First-principles data

Ge5Si2 in No. 8, neutral Ge vacancy (site 7 of 10), supercell of 42 atoms, under germanium-rich conditions by SevenNet-l3i5 (machine-learned potential) -> formation energy E_f 1.62 eV
Ge2Si5 in No. 119, neutral native Ge interstitial, supercell of 70 atoms, under germanium-rich conditions by WC (remark: doubtful: it includes the strain energy of another functional's geometry) -> formation energy E_f 3.32 eV
Sc4AuSe3 in P2/c, neutral H interstitial, 32-atom cell, from the pure elements by vdW-DF2 (remark: doubtful: it includes the strain energy of another functional's geometry) -> formation energy E_f 0.47 eV
Y3Pt2Ni in No. 11, neutral Pt vacancy (next to 2 Ni and 7 Y), 24 atoms per supercell, pure elements as reference by DFT-HSE06 (remark: doubtful: it includes the strain energy of another functional's geometry) -> formation energy E_f 3.11 eV
RhPtNiAl3 in No. 99, neutral Rh vacancy, 24 atoms per supercell, pure elements as reference by DFT-r2SCAN (remark: doubtful) -> formation energy E_f 2.28 eV
In6GaP6Sb in No. 8, neutral antisite Ga on the In sublattice (site 2 of 6), 42 atoms per supercell, pure elements as reference by WC (remark: doubtful: it includes the strain energy of another functional's geometry) -> formation energy E_f -0.25 eV
ScPdNiGa in No. 216, neutral antisite Ni on the Pd sublattice, 32 atoms per supercell, pure elements as reference by DFT-HSE06 (remark: doubtful: it includes the strain energy of another functional's geometry) -> formation energy E_f 0.74 eV
Ba2Ag3ZnAl4 in No. 115, neutral antisite Zn on the Al sublattice (site 3 of 3), 30 atoms per supercell, pure elements as reference by DFT-PBEsol -> formation energy E_f 0.10 eV
Sr2Cu4GeP3 in No. 115, neutral P vacancy (5-fold site), 40 atoms per supercell, pure elements as reference by DFT-r2SCAN -> formation energy E_f 2.72 eV
La2Rh4AuAs3 in P-4m2, neutral As vacancy (4-fold site), 30-atom cell, from the pure elements by r²SCAN+SOC (remark: doubtful: it includes the strain energy of another functional's geometry) -> formation energy E_f 1.91 eV
GaAl4P2As3 in No. 119, neutral As vacancy (site 2 of 2), 50 atoms per supercell, pure elements as reference by DFT-HSE06 -> formation energy E_f 4.37 eV
La8As3P3N in R-3m, neutral As vacancy, 30-atom cell, from the pure elements by DFT-PBEsol (remark: doubtful: this method may have relaxed the cell to another structure than the given one) -> formation energy E_f 3.16 eV